Computed values

According to HISS, ordered Mo0.375W0.625 (Cmmm) (on the lattice of Ta3W5) has a mean density of states in a window of roughly ±0.2 eV centred on E_F of 0.339 states/eV per atom.
According to DFT (r2SCAN), Zn4YMg (Immm) has a mean density of states in a window of roughly ±0.2 eV centred on E_F of 0.397 states/eV per atom.
At the hybrid DFT (HSE06) level, Cu4KS3 (P4/mmm) (remark: doubtful: the average over energy may be far from the value at the Fermi level itself, and can even change the other way) shows a mean density of states in a window of roughly ±0.2 eV centred on E_F of 0.335 states/eV per atom.
At the DFT (r2SCAN) level, Zr3VN4 (Pmm2) (on the lattice of Zr3TiN4) shows a mean density of states in a window of roughly ±0.2 eV centred on E_F of 0.502 states/eV per atom.
At the hybrid DFT (HSE06) level, Cu3Ti (Pm-3m) shows a mean density of states in a window of roughly ±0.2 eV centred on E_F of 0.738 states/eV per atom, a near-E_F spin polarization of 42.26 % and a highest spin magnetic moment among all atomic sites of 1.420 μ_B.
At the hybrid DFT (HSE06) level, ScY2MgO (P4/mmm) shows a mean density of states in a window of roughly ±0.2 eV centred on E_F of 0.665 states/eV per atom.
According to hybrid DFT (HSE06), AgNb8 (I4/mmm) (+0.5% biaxial strain in the (001) plane) has a mean density of states in a window of roughly ±0.2 eV centred on E_F of 0.769 states/eV per atom, an E(ε) − E(0) of 0.676 meV/atom and a mean in-plane stress (negative in compression) of 1.123 GPa.
According to optB88-vdW, ZrPtNiZn (I-4m2) has a mean density of states in a window of roughly ±0.2 eV centred on E_F of 0.644 states/eV per atom and a Fermi-surface average of v_F of 4.557 10⁵ m/s.
At the SOGGA level, PbMn4Sr2Ge3 (Amm2) shows a mean density of states in a window of roughly ±0.2 eV centred on E_F of 0.501 states/eV per atom, a near-E_F spin polarization of -9.05 % and a highest spin magnetic moment among all atomic sites of 2.204 μ_B.
At the DFT (PBEsol) level, In5RuLa (P4/mmm) shows a mean density of states in a window of roughly ±0.2 eV centred on E_F of 0.420 states/eV per atom, a G_Hill of 44.94 GPa, a Young's modulus E in the Hill approximation of 113.1 GPa, an elastic stiffness c11 of 140.0 GPa, an elastic stiffness c12 of 38.91 GPa and an elastic stiffness c13 of 53.76 GPa.
At the r2SCAN+rVV10 level, ZnNiLa2Si2 (Pmm2) shows a mean density of states in a window of roughly ±0.2 eV centred on E_F of 0.666 states/eV per atom.
At the DFT (LDA) level, BaNa2Y (P4/mmm) (on the lattice of BaCa2Y) shows a mean density of states in a window of roughly ±0.2 eV centred on E_F of 1.701 states/eV per atom and a Fermi-surface average of v_F of 2.255 10⁵ m/s.
According to DFT (LDA), RuSc2P (Amm2) has a mean density of states in a window of roughly ±0.2 eV centred on E_F of 0.628 states/eV per atom and a Fermi-surface average of v_F of 3.084 10⁵ m/s.
According to DFT (LDA), InAgCa (I4/mmm) has a mean density of states in a window of roughly ±0.2 eV centred on E_F of 0.404 states/eV per atom.
At the LDA (VWN) level, ZnPd3Ag2 (P4/mmm) shows a mean density of states in a window of roughly ±0.2 eV centred on E_F of 0.310 states/eV per atom.
According to DFT (r2SCAN), Ti3O (Cmcm) has a mean density of states in a window of roughly ±0.2 eV centred on E_F of 1.161 states/eV per atom.